| Compound | Symmetry | Method | Remark | Result |
|---|---|---|---|---|
| rhombohedral lithium protactinium selenide LiPaSe<sub>2</sub> | R-3m | r²SCAN | - | net magnetization 0.00 Bohr magnetons per atom |
| ZrIr5Al4 | P4/mmm | r²SCAN | - | D(E<sub>F</sub>) 0.21 per eV per atom |
| MnGaAlSe4 | I-4 | r²SCAN+rVV10 | - | Mn 3d PDOS per atom integrated over occupied states 5.3; Mn 3d-band center vs. VBM (occupied states) -2.56 eV; Ga 4s PDOS per atom integrated over occupied states 1.0; Ga 4s-band center vs. VBM (occupied states) -7.16 eV; Ga 4p PDOS per atom integrated over occupied states 1.7; Al 3p PDOS per atom integrated over occupied states 1.7 |
| orthorhombic intermetallic LaMgRh | Pnma | r²SCAN | - | average Bader volume per La atom 23.5 Å3; average Bader volume per Mg atom 8.0 Å3; average Bader volume per Rh atom 36.1 Å3 |
| monoclinic Ag<sub>2</sub>In<sub>2</sub>SiSe<sub>6</sub> | Cc | r²SCAN+rVV10 | - | electron effective mass m<sub>n</sub>* (density of states) 0.16 m₀; N<sub>c</sub> at 300 K 1.6e+18 cm⁻³; energy difference between the first and second conduction bands 1.03 eV; effective mass of holes 1.0 m₀; hole DOS effective mass 1.1 m₀; VB effective density of states at 300 K 2.9e+19 cm⁻³ |
| orthorhombic neptunium plutonium nitride NpPu<sub>2</sub>N<sub>3</sub> | Immm | r²SCAN | - | Fermi-level density of states g(E<sub>F</sub>) in the presence of SOC 0.95 per eV per atom |
| monoclinic BaB<sub>2</sub>O<sub>3</sub>(OH)<sub>2</sub> | P2/c | r²SCAN | - | Ba 5p PDOS per atom integrated over occupied states 5.9; Ba 5p-band center vs. VBM (occupied states) -10.85 eV; H 1s PDOS per atom integrated over occupied states 0.4; H 1s-band center vs. VBM (occupied states) -6.98 eV; B 2p PDOS per atom integrated over occupied states 1.1; B 2p-band center vs. VBM (occupied states) -5.83 eV |
| monoclinic Er<sub>2</sub>OS<sub>2</sub> | P2<sub>1</sub>/c | r²SCAN | 4f levels left out | ΔE<sub>hull</sub> 16 meV per atom; ρ<sub>calc</sub> 7.39 g/cm³ |
| Sc6Ga2Al | Immm | r²SCAN | - | Im ε<sub>inter</sub> at ħω = 3 eV 8.6; Im ε<sub>inter</sub> at ħω = 5 eV 6.9 |
| trigonal strontium gallium zirconium oxide Sr<sub>3</sub>Ga<sub>2</sub>ZrO<sub>8</sub> | P-3m1 | r²SCAN | - | ΔE<sub>hull</sub> 79 meV per atom; cohesion energy 5.69 eV atom⁻¹; ρ<sub>calc</sub> 5.11 g/cm³ |
| Ba3YFe2O8 | P-3m1 | r²SCAN | - | magnetic Curie temperature 101 K; mean-field ordering temperature 135 K; Θ<sub>CW</sub> 135 K; total magnon bandwidth W<sub>mag</sub> 28 meV |
| monoclinic Li<sub>6</sub>Sb<sub>2</sub>S<sub>7</sub> | C2/m | r²SCAN | - | volume-normalised absorption cross-section of a small spherical particle in water over 400–700 nm 7.8 μm²/μm³; volume-normalised absorption cross-section of a small spherical particle in water over 700–1350 nm 7.8 μm²/μm³ |